Calculated properties

transition-state theory on r²SCAN+rVV10 predicts that the reaction O-H* + Mg(EtCp)2 → O-Mg(EtCp)* + EtCpH (first ligand exchange) on α-cristobalite SiO$_{2}$(101) surface with 4.9 single silanol groups/nm² (simulation box cross-sectional area: 1.63 nm2) (remark: this method missed its lab check on barriers; the products lie above the transition state) has a base-10 log of the elementary-step rate constant, in s⁻¹, from the adsorbed initial state at 100 °C of 11.0, a base-10 log of the elementary-step rate constant, in s⁻¹, from the adsorbed initial state at 200 °C of 11.4, a base-10 log of the elementary-step rate constant, in s⁻¹, from the adsorbed initial state at 300 °C of 11.6 and a base-10 log of the elementary-step rate constant, in s⁻¹, from the adsorbed initial state at 400 °C of 11.8.